{"formula": "monoclinic ZrO2", "sg": "P21/c", "case": "Ca on Zr's site next to Nb on Zr's site, charge -1, atom: Ca with 7 O at 2.20 to 2.38 Å, part of the defect", "xc": "HSE06 ΔSCF on r2SCAN geometries", "remark": "such values missed their lab check, which had only other elements", "Ca 2p BE shift referenced to the calcium-on-zirconium defect with charge -2 [eV]": 0.30}
{"formula": "monoclinic gallium oxide", "case": "(Ca_{Ga} + F_{O}) complex, charge 0, on the O site with 3 Ga at 1.84 to 1.94 Å and the Ga site with 6 O at 1.94 to 2.07 Å, atom: Ca with 5 O at 2.15 to 2.31 Å and 1 F at 2.25 Å, part of the defect", "xc": "PBEsol ΔSCF on r2SCAN geometries", "remark": "such values missed their lab check, which had only other elements", "Ca 2p BE shift referenced to the calcium-on-gallium defect with charge -1 [eV]": 0.82}